First-principles data

Crystal & Space group & Theory & Result \\
\hline
inverse spinel magnesium ferrite & Imma & PBEsol+DMFT & max. long-lived d moment (PM state) 4.706 μ_B; largest instantaneous d-shell moment m_inst 4.733 μ_B \\
PbZn5Te6 & P3m1 & r2SCAN meta-GGA & crystal density 5.793 g/cm3; avg. NN distance rNN 2.685 Å; unit cell dimension a 4.351 Å; c lattice constant 22.72 Å; mean radius of the first coordination shell around the tellurium site 2.658 Å \\